Computed values

compound, system, functional, remark, activation barrier from the separately adsorbed reactants [eV]
NH₃* + F* → NH₂* + HF* on Mo(321) (10.8 F/nm² precoverage), 1.11 nm² of surface per periodic cell, RPBE//rev-vdW-DF2, a lower minimum lies just before the saddle, 1.05
the reaction Rh(acac)3* + O* → Rh(acac)2* + CH3C(O)2CHC(CH3)O* on Rh(211), acac: acetylacetonate, r²SCAN+rVV10//rev-vdW-DF2, "the same calculation in rev-vdW-DF2 missed its lab check; only an estimate, as no saddle converged; the slab's lower magnetic state isn't used", 2.19
surface step IrF₆* + B* → IrF₅* + BF* on the (100) face of iridium, -, r²SCAN+rVV10//rev-vdW-DF2, the same calculation in rev-vdW-DF2 missed its lab check, 0.72